r²SCAN gives Al3Co4Fe in P4/mmm a mean atomic volume of 11.4 Å3/atom.